First-principles data

DD-PBE0 on HSE06 geometries predicts that a Sc–vacancy defect pair (Sc(Hf)–V(O)) in HZO (HfZrO₄) [Pc] (polar orthorhombic phase, Hf and Zr in alternate (001) planes, charge 0, spin 1/2, on the O site with 2 Hf and 1 Zr at a mean 2.11 Å, about C1 symmetry, nucleus: Zr with 7 O at 2.04 to 2.28 Å, 3.54 Å from the atom with the most spin) (remark: the isotropic part is numerically unsure by about 3 MHz; the isotropic part lacks core polarization) has an isotropic hyperfine parameter a for zirconium-91 of -11.8 MHz.
PBEsol on HSE06 geometries gives a Nb–F defect pair (Nb(Zr)–Fᵢ) in monoclinic zirconia (charge +1, spin 1/2, about C1 symmetry, nucleus: Zr with 7 O at 2.05 to 2.28 Å, 4.27 Å from the atom with the most spin) (remark: a lower, rearranged state exists; the isotropic part is numerically unsure by about 3 MHz; the isotropic part lacks core polarization) an isotropic hyperfine parameter a for zirconium-91 of -8.94 MHz.